We ran N12 on a 2D slab of WMo4S4Se6 (Cm, #8) (1-layer) (remark: doubtful: it includes the strain energy of another functional's geometry) and found that its formation enthalpy is -0.8 eV/atom.

We ran HSE06 hybrid DFT on Ca2Ni3O8 (C2/m, #12) and found that its formation enthalpy is -1.5 eV/atom.

We ran DFT-LDA on Y2GeO5 (yttrium oxyorthogermanate) (C2/c, #15) (remark: doubtful: it includes the strain energy of another functional's geometry) and found that its formation enthalpy is -3.3 eV/atom.

When Hf4MoPd3 (P4/mmm) is calculated with vdW-DF-cx (remark: doubtful: it includes the strain energy of another functional's geometry), the formation enthalpy is -0.5 eV/atom.

When MnTe2 (P-3m1) is calculated with rVV10, the formation enthalpy is -0.2 eV/atom. When MnTe2 (cubic, Pa-3) is measured, the formation enthalpy is -123.4 kJ/mol (298 K).

When CsRbAg6Se4 (Cm, #8) is calculated with DFT (PBEsol), the formation enthalpy is -0.4 eV/atom.

When ZrPtPdIn (F-43m, #216) is calculated with r2SCAN+SOC (remark: doubtful: it includes the strain energy of another functional's geometry), the formation enthalpy is -0.9 eV/atom.

When Ti2CAs (P63/mmc, #194) is calculated with AM05, the formation enthalpy is -1.0 eV/atom.

We ran WC on Hf2ZrNi (P4/mmm, #123) (remark: doubtful: it includes the strain energy of another functional's geometry) and found that its formation enthalpy is -0.2 eV/atom.

When LaOBr (lanthanum oxybromide) (P4/nmm, #129) is calculated with DFT (PBEsol), the formation enthalpy is -3.1 eV/atom.

We ran r2SCAN meta-GGA on TiVGe (I4/mmm, #139) and found that its formation enthalpy is -0.6 eV/atom.

We ran MS0 on MgPt3O8 (R-3m, #166) (remark: doubtful: it includes the strain energy of another functional's geometry) and found that its formation enthalpy is -0.9 eV/atom.

We ran GAM on ScGaAl8N10 (C2/m) and found that its formation enthalpy is -0.4 eV/atom.

We ran GAM on MgCo5Ga4 (P4/mmm, #123) (remark: doubtful: it includes the strain energy of another functional's geometry) and found that its formation enthalpy is -0.3 eV/atom.

We ran DFT (PBEsol) on Ta2NbC3 (Cmcm, #63) and found that its formation enthalpy is -0.7 eV/atom.

When TiCoNi2Al2 (Cmmm, #65) is calculated with optPBE-vdW (remark: doubtful: it includes the strain energy of another functional's geometry), the formation enthalpy is -0.6 eV/atom.